Compound & Symmetry & System & Functional & Electron affinity [eV] \\
\hline
lead sesquioxide(010) surface & Cmcm, orthorhombic & slab thickness = 22.2 Å & DFT-PBEsol & 4.20 \\